PBEsol predicts that PbMg₂BaSb (space group Pmm2) (remark: doubtful: the cell and its end members may not have kept one structure) has a mixing energy relative to BaMg₂Pb₂ and BaMg₂Sb₂ in the P4/nmm structure of -13.06 meV per atom.